Computed values

crystal	symmetry	functional	energy of formation [eV per atom]
TlPbGaS3	#63	r2SCAN+rVV10	-0.64
FePtSb6	#12	r2SCAN+rVV10	-0.21